Simulation summary

Within r2SCAN shifted to the HSE06 gap, BaSr2MoN4 in Pmn21, no. 31 is found to have an index of refraction along a at a wavelength of 589 nm of 2.44, a b-axis refractive index at 589 nm of 2.44 and a refractive index along the c axis at 589 nm of 2.40.
Within r2SCAN+rVV10 shifted to the HSE06 gap, TmSI in Pmmn, no. 59 is found to have an index of refraction along a at a wavelength of 589 nm of 2.35, a b-axis refractive index at 589 nm of 2.27 and a refractive index along the c axis at 589 nm of 2.23.
Within r2SCAN+U shifted to the HSE06 gap, AgNiF5 in C2/c is found to have a n (λ = 589 nm, E at 54° to c) of 1.74, a principal refractive index at 589 nm (32° from a) of 2.15 and a b-axis refractive index at 589 nm of 3.24.
Within r2SCAN+U+rVV10 shifted to the HSE06 gap, PbHgMn2Cl8 in P2/m, no. 10 is found to have a n (λ = 589 nm, E at 43° to c) of 2.03, a b-axis refractive index at 589 nm of 2.04 and a principal refractive index at 589 nm (44° from a) of 2.06.
CoInF6 in P-1 was studied in r2SCAN+U shifted to the HSE06 gap, where its refractive index for 589 nm light polarised at an angle of 58° to the b-axis equals 1.56, its refractive index for 589 nm light polarised at an angle of 38° to the b-axis equals 1.59 and its n (λ = 589 nm, E at 24° to c) equals 1.60.
Within r2SCAN shifted to the HSE06 gap, LiCuSnS3 in P21/m is found to have a principal refractive index at 589 nm (26° from a) of 2.66, a b-axis refractive index at 589 nm of 2.85 and a n (λ = 589 nm, E at 40° to c) of 3.90.
Na2Hg2IrO6 in C2/m, no. 12 was studied in r2SCAN shifted to the HSE06 gap, where its refractive index for 589 nm light polarised at an angle of 18° to the b-axis equals 2.35, its principal refractive index at 589 nm (18° from a) equals 2.54 and its refractive index along the c axis at 589 nm equals 4.45.
Within r2SCAN+U shifted to the HSE06 gap, SrMn3(P2O7)2 in P21/c is found to have a b-axis refractive index at 589 nm of 1.67, a n(589 nm) nearly ⊥ bc of 1.68 and a n (λ = 589 nm, E at 9° to c) of 1.69.
Within r2SCAN+U shifted to the HSE06 gap, Mn3O2F4 in P-1, no. 2 is found to have a refractive index at 589 nm nearly normal to the ac plane of 2.81, a n (λ = 589 nm, E at 41° to c) of 2.56 and a principal refractive index at 589 nm (39° from a) of 2.62.
RbAuH4 in C2/c, no. 15 was studied in r2SCAN shifted to the HSE06 gap, where its n (λ = 589 nm, E at 8° to c) equals 1.76, its b-axis refractive index at 589 nm equals 1.82 and its n(589 nm) nearly ⊥ bc equals 1.86.
Within r2SCAN+U shifted to the HSE06 gap, CrV5(PO4)6 in P1, no. 1 is found to have a principal refractive index at 589 nm (59° from a) of 1.09, a refractive index for 589 nm light polarised at an angle of 57° to the b-axis of 1.77 and a principal refractive index at 589 nm (32° from a) of 1.85.
PaSiO4F in C2/m, no. 12 was studied in r2SCAN shifted to the HSE06 gap, where its index of refraction along a at a wavelength of 589 nm equals 1.83, its index of refraction at 589 nm for light polarized perpendicular to the ab-plane equals 1.85 and its b-axis refractive index at 589 nm equals 1.85.